Crystal, System, Method, Remark, Electron barrier [eV], Hole barrier [eV]
Pt in place of Ni at the interface of NiAl(001) on GaAs(001), 1.56×10¹⁴ per cm², HSE06 hybrid DFT, an idealized interface; the same calculation in r2SCAN failed its lab check on Si and Ge, 0.69, 0.66
P6/mmm SrPd5(10-10) on P-4m2 InGaP2(001) [zincblende (100)], -, r2SCAN+rVV10 with HSE06 band edges, this method failed a lab check: a barrier's change between two metals on one substrate, 1.00, 0.78
C2/m TiO(20-1) on Pbcn CaB2O4(101), -, r2SCAN+rVV10 with HSE06 band edges, this method failed a lab check: a barrier's change between two metals on one substrate, 1.26, 5.96
Sn in place of Ga at the interface of Pd(001) on GaAs(001), 1.56×10¹⁴ per cm², HSE06 hybrid DFT, a lone dopant may differ; an idealized interface; the same calculation in r2SCAN failed its lab check on Si and Ge, 0.80, 0.55